Task: estimate the r2SCAN+SOC result for Bi at the Al position (next to 5 Al and 6 Cu) in eta2-CuAl (space group C2/m, #12) (1 of 15 replaced).
Answer: DOS near EF (about ±0.4 eV) 0.235 states/eV per atom

Q: What does r2SCAN+SOC give for La8Sb2Se5S (space group Cm) (far pair)?
A: The DOS near EF (about ±0.4 eV) is 0.565 states/eV per atom.

Task: estimate the optB88-vdW result for Ca at the Y position (site 1 of 2) in Y3C (space group Immm, #71) (1 of 27 replaced).
Answer: DOS near EF (about ±0.4 eV) 1.129 states/eV per atom

Q: What does r2SCAN give for Mg at the W position in WGe2 (space group I4/mmm, #139) (1 of 9 replaced)?
A: The DOS near EF (about ±0.4 eV) is 0.238 states/eV per atom.

Q: What does r2SCAN+SOC give for MoWSiGe3 (space group Cm, #8)?
A: The DOS near EF (about ±0.4 eV) is 0.176 states/eV per atom.

Task: estimate the MVS result for MnTiSc2Si2 (space group P-4m2, #115) (remark: doubtful).
Answer: DOS near EF (about ±0.4 eV) 0.649 states/eV per atom, spin polarisation in the vicinity of the Fermi level -12.50 % and largest single-site spin moment (m_max) 3.224 Bohr magnetons

Q: What does GAM give for ZnNi2Ti3 (space group P4/mmm, #123)?
A: The DOS near EF (about ±0.4 eV) is 1.321 states/eV per atom.

Q: What does PBEsol give for Ni4Y2Ge3Si (space group P-4m2, #115)?
A: The DOS near EF (about ±0.4 eV) is 0.529 states/eV per atom.